Simulation summary

K2LiVBr6 [C2/m, no. 12]
functional: r2SCAN+U+rVV10
density of states effective mass for electrons: 5.7 m_e
N_C (300 K): 3.4e+20 cm⁻³
gap to the next-higher conduction band in the same spin channel: 1.18 eV
hole effective mass m_p*: 6.7 m_e
m_dh*: 8.9 m_e
VB effective density of states at 300 K: 6.7e+20 cm⁻³

YIrAl4 [Pmma, no. 51]
functional: r2SCAN meta-GGA
imaginary part of the dielectric constant due to interband transitions at 3 eV: 18
imaginary part of the dielectric constant due to interband transitions at 5 eV: 9.0